Simulation summary

compound; space group; case; functional; theoretical smallest direct gap [eV]; measured
trigonal As2 Ca1 Cu2 Mg1; No. 164; -; HSE06; 0.909; -
Ga2S3; Cm; -; r2SCANh; 2.597; Ga2S3 (Cc): band gap 3.2 eV
monoclinic Be2 Se3 Zn1; No. 9; -; LDA; 2.758; -
tetragonal O5 P1 V1; No. 135; uniaxial [001] strain of -1%; DD-r2SCANH; 4.598; -
LaBi4ScO9; Cm; on the lattice of LaY4ScO9; PBEsol; 1.930; -
C6H12P2O8; P-1; -; DD-r2SCANH; 5.294; -
InAlTe2; Pnma; -; HSE06; 0.353; -
chalcopyrite-type CuPN2; -; +0.8% isotropic strain within the (100) plane; GW (G₀W₀@HSE06); 3.734; -
Li6UO6; R-3m; +1% biaxial strain in the (0001) plane; r2SCAN+D4; 2.383; -
monoclinic Ge1 Se2 Sn1; No. 6; uniaxial [010] strain of +1.5%; SCAN; 1.054; -
W2ZrS5Te; Cm; -; r2SCAN+rVV10; 0.507; -
rhombohedral Cl6 W1; No. 148; -; DD-RSH-CAM; 3.818; -